compound  symmetry  theory  remark  formation energy [eV/atom]
Lu2Cu2S5  P4_2/m  r²SCAN  -  -1.23
MgSc2Te4  Ama2  GGA-PBEsol  -  -0.83
CoOBr  Pmmn  rVV10  -  -0.89
MgPtGa  P63/mmc  HSE  doubtful: it includes the strain energy of another functional's geometry  -0.79
BaMgCdGa2  F222  PET-OMat-S (machine-learned potential)  -  -0.35
BaCu2Ga  R-3m  GGA-PBEsol  -  -0.21
Ta2Ge3  C2/m  PET-OMat-S (machine-learned potential)  -  -0.11
FeIn5  I4/mcm  LDA  doubtful: it includes the strain energy of another functional's geometry  0.13
W2Ir3Ru3  P-3m1  vdW-DF-C09  doubtful: it includes the strain energy of another functional's geometry  -0.27
Ga2AlN2Sb  Imm2  HSE  doubtful: it includes the strain energy of another functional's geometry  -0.28
Ti9Zn3CN2  P-3m1  HSE  -  -0.82
TaWIr6  P-6m2  OFR2  doubtful: it includes the strain energy of another functional's geometry  -0.53